Computed values

complex of one oxygen vacancy and 2 hydrogen atoms near the m-HfO2(001)/a-SiO2 interface, at a depth of 6.2 Å in amorphous SiO2 from interface 1
functional: TASK
remark: one site in one model; a metastable level in HSE06; the passivant doesn't stay bonded at the defect; includes a wider rearrangement of the stack; an unsure charge correction; its depth differs with its charge; the same calculation in HSE06 missed its lab check
CTL (+4/+2) relative to the m-HfO2 VBM: 3.13 eV